Computed values

[r²SCAN+U] rhombohedral NiS2O8 in #146: mean net atomic charge of Ni from Bader analysis = 1.52 e, mean net atomic charge of S from Bader analysis = 4.10 e, mean net atomic charge of O from Bader analysis = -1.22 e